Calculated properties

Compound, Symmetry, System, Theory, Remark, CBM effective mass [m_0]
manganite (HMnO2), -, under 8 GPa pressure, r2SCAN, -, 1.48
CaLi4N2, I41/amd, -, PBE+D3(BJ), -, 0.31
ordered Sn0.25Si0.25Ge0.5O2, P2/m, -, PBEsol+D3(BJ), doubtful: the differences between the cells may be largely numerical noise or rounding, 0.24
Ti2HfPb3O9, P-3m1, -, mBJ, -, 0.93
MgZnO2, P3m1, +1.6% biaxial strain in the (0001) plane, r2SCAN+rVV10, -, 0.31
RbZn2BO3F2, R32, -, AM05, -, 0.54
ordered MgSn0.5Si0.25Ge0.25O3, R3, -, r2SCAN+rVV10, -, 0.37
Ba8Sb4OH2, I4/mmm, "(001) plane strained biaxially by +2.4%, remaining dimensions unchanged", PBEsol, -, 0.19
Au4NBr, P-43m, -, LDA, -, 0.48
ordered Sc0.8In0.2N, I4/mmm, -, mBJ, -, 0.40
Zr2HfSiO8, I-4, -, PBEsol, doubtful, 2.60
silicon diselenide, P6222, -, PBEsol, -, 0.16
rock-salt rubidium bromide, -, -, LDA, -, 0.35
GaAlInYO6, R3, "(0001) plane strained biaxially by +1%, remaining dimensions unchanged", r2SCAN, -, 0.35
ordered Sc0.25Al0.75N, Cm, -1% equibiaxial strain in (100), r2SCAN, doubtful, 1.02
Si2GeO6, C2, under uniaxial strain of -0.5% in the [010] direction, optB88-vdW, -, 0.53
GeSi5, Pmma, -, AM05, doubtful, 0.26
ordered Hf0.5Zr0.25Ti0.25O2, P2/m, -, PBEsol, doubtful, 1.49
ScGaO3, P3m1, -, r2SCAN, -, 0.35
ZnCaCd2Mg2O6, Cm, -, PBEsol, -, 0.25
ordered W0.25Mo0.75O3, Pm, under uniaxial strain of +1.2% in the [100] direction, PBEsol, -, 0.99
ordered W0.25Mo0.75O2, P-6m2, +2% axial strain along [1-100] at fixed cross-section, LDA, doubtful: the gap is so narrow that the bands may be inverted, 0.64
Zn4CdMgO6, Cm, under uniaxial strain of -0.8% in the [010] direction, PBE, -, 0.16
ordered Hf0.5Zr0.25Ti0.25S2, -, isolated sheet, LAK, -, 0.64